Computed values

formula	case	theory	remark	initial-state Zn 1s binding energy relative to the average for zinc in the defect-free film [eV]	initial-state Zn 1s core-level binding energy shift relative to the same atom in the defect-free structure [eV]
amorphous In-Ga-Zn oxide (In:Ga:Zn = 1:3:6)	Zn atom (bonded to 4 O; 3.74 Å from the defect) at interstitial H (charge +1; as a hydroxyl; nearest metals Ga at 2.4 Å, Ga at 2.5 Å, Zn at 2.8 Å, In at 3.4 Å and Zn at 3.5 Å)	r2SCAN	not checked against measurements; a learned potential made the glass; without the cell's charged background, about 0.2 eV higher per unit of positive charge; with the core hole its sign may differ	0.07	0.12
non-crystalline In-Zn oxide of metal composition In:Zn = 1:5	Zn atom (bonded to 4 O; 3.58 Å from the defect) at an O vacancy holding one H (charge -1; as H on metal; the missing O was bonded to 1 In and 3 Zn; nearest metals Zn at 1.6 Å, Zn at 1.9 Å, In at 2.1 Å, Zn at 2.5 Å and Zn at 3.1 Å)	r2SCAN	not checked against measurements; a learned potential made the glass; it may ionize in a larger cell; metals trap two of the electrons, and in HSE06 such forms are almost never as stable as charge +1; without the cell's charged background, about 0.2 eV higher per unit of positive charge; with the core hole its sign may differ	0.20	-0.09